Calculated properties

GGA-PBEsol run on Ti₂TaVMn (Fmm2, #42) (remark: doubtful: the cell and its end members may not have kept one structure) finished: energy of mixing from Ti2V2Mn and Ti2Ta2Mn in the I4/mmm structure = 17.29 meV/atom